Calculated properties

## CrZn4Ir4 (Cm)
SevenNet-0 (machine-learned potential) results
modulus of rigidity (Hill average): 29.29 GPa
aggregate Young's modulus Y (VRH): 82.72 GPa
highest Γ-point phonon frequency of the simulation cell: 221.5 cm⁻¹
Hill-averaged Poisson ratio: 0.412
longitudinal wave speed cL in a polycrystal: 3.729 km/s
shear sound speed (polycrystalline): 1.443 km/s

## rhombohedral ZnAlPS (No. 160), (11-20) slab, thickness t = 13.4 Å
mTASK results
calculated band gap: 3.06 eV